First-principles data

formula & theory & remark & calculated dielectric film band gap (E$_{g}$) [eV] \\
\hline
amorphous La$_{0.9}$Hf$_{0.1}$O$_{1.55}$/SiGe interface & dielectric-dependent PBE0 & a learned potential made the glass; this method failed its lab check & 5.158 \\